Calculated properties

| Formula | Symmetry | Case | Theory | Remark | Formation energy [eV] |
|---|---|---|---|---|---|
| rhombohedral Au1 Cu1 Mg4 Rh2 | R-3m | V_Au⁰, 32-atom supercell, referenced to the pure elements | HSE06 hybrid DFT | doubtful: it includes the strain energy of another functional's geometry | 1.35 |
| cubic Al1 Ga1 La1 Y1 | F-43m | V_Al⁰, 32-atom supercell, referenced to the pure elements | HSE06 hybrid DFT | doubtful: it includes the strain energy of another functional's geometry | 1.05 |
| rhombohedral Bi2 Fe1 O6 Ti1 | R3 | V_Bi⁰ (site 2 of 2), 30-atom supercell, referenced to the pure elements | r2SCAN+rVV10 | doubtful: it includes the strain energy of another functional's geometry | 0.23 |
| Ca5Au2Sn | Fmmm | neutral Sn-on-Ca antisite (site 1 of 3), 32-atom cell, from the pure elements | SevenNet-l3i5 (machine-learned potential) | - | 0.27 |
| cubic Cs2 I6 Li1 Y1 | Fm-3m | V_Cs⁰, 40-atom supercell, referenced to the pure elements | DFT-LDA | doubtful: it includes the strain energy of another functional's geometry | 4.35 |
| tetragonal K1 Mg4 Sb3 | P4/mmm | V_K⁰, 32-atom supercell, referenced to the pure elements | DFT-LDA | doubtful: it includes the strain energy of another functional's geometry | 2.56 |
| MgLaPt4Al2 | R-3m | neutral La-on-Mg antisite, 32-atom cell, from the pure elements | r2SCAN+SOC | - | 2.55 |
| KBa3Nb4O12 | P4/mmm | neutral Nb interstitial, 40-atom cell, from the pure elements | PET-OMAD-S (machine-learned potential) | - | 6.35 |